non-crystalline HfO$_{2}$ carrying 6.7 fluorine atoms per nm² of surface, intact adsorbed ClF3, coverage 0.84 per nm² / r2SCAN on r2SCAN+rVV10 geometries (remark: one small patch, and a learned potential made the glass; the surface is metastable, as it has a lower form; partly dissociated, with a bond stretched by over 18%; at best metastable, as a reacted form is lower) / vacuum level (VL) shift due to the adsorbate, referenced to the adsorbate-free surface 0.28 eV
the reaction Al(CH3)ClI* → Al(CH3)I* + Cl* on Al/Cu-terminated η2-CuAl(001) (axes b < c < a) / harmonic transition-state theory on r2SCAN+rVV10//rev-vdW-DF2 (remark: the same calculation in rev-vdW-DF2 missed its lab check on barriers) / log10 of the rate constant of the forward reaction in s⁻¹ at 200 °C 7.6 / log10 of the rate constant of the forward reaction in s⁻¹ at 300 °C 8.6 / log10 of the rate constant of the forward reaction in s⁻¹ at 400 °C 9.2 / log10 k$_{b}$ (s⁻¹ per site, unit coverages) at 300 °C 11.1 / log10 of the reaction probability per gas-surface collision at 300 °C 0.0
regular As-As bond near the Al$_{2}$O$_{3}$/As-terminated In$_{0.5}$Ga$_{0.5}$As(001) interface, 1.2 Å into the In0.5Ga0.5As from interface 2, the lower As-terminated (001) face of In0.5Ga0.5As against Al2O3, total charge 0, reaction: among the atoms of As-As + HF, a step that breaks As-H, As-As and Al-F and forms As-As, As-H, Al-O, Al-F, O-Al and Al-F / DFT-HSE06 (remark: one path at one site in one model; not checked against measurements) / E$_{IS}$ − E(site⁰) − E(HF, gas) -0.64 eV / formation energy of the final state from the neutral site and gas-phase HF -1.60 eV
ordered Ga$_{0.25}$Al$_{0.75}$P [P$\bar{4}$3m], Ar$_\text{i}$, an ordered alloy / DFT-r2SCAN / d$_{min}$(Ar–Ga), q = +2 2.50 Å / d$_{min}$(Ar–Al), q = 0 2.49 Å
Br-capped Si(100)-(2×1) dimer surface, one Br per dimer atom, after F substitution of 5.1 Br per square nanometre, removal of one surface atom as SiF2(g), 1.18 nm² cell / r2SCAN+rVV10 (remark: not checked against measurements; an upper bound) / minimum removal energy over the sites sampled, any ligands coming from the surface 4.92 eV
amorphous In-Ga-Zn oxide (In:Ga:Zn = 1:2:1), O atom (bonded to 2 Ga and 2 Zn at 1.86 to 2.17 Å), defect-free, quenched sample 7 / r2SCAN with semicore states (remark: such values missed their lab check; a learned potential made the glass; the sign means little, as η is near 1) / electric quadrupole coupling constant C_Q of the O-17 nucleus 1.06 MHz
Al substituting for Si at the (103)[010] symmetric tilt grain boundary in C11b MoSi2, one solute atom per 0.99 nm² / RPBE (remark: not checked against measurements) / energy change on moving the solute from a substitutional site in bulk MoSi$_{2}$ to the most stable segregation site -0.36 eV
amorphous Ga-Zn oxide (Ga:Zn = 1:5), Zn atom (bonded to 4 O; 2.63 Å from the defect) at interstitial H (charge +1; as a hydroxyl; nearest metals Zn at 2.4 Å, Zn at 2.5 Å, Zn at 2.5 Å, Zn at 2.6 Å and Zn at 2.6 Å) / HSE06 on r2SCAN geometries (remark: such values missed their lab check; a learned potential made the glass) / nuclear quadrupole coupling constant C_Q of ⁶⁷Zn 17.9 MHz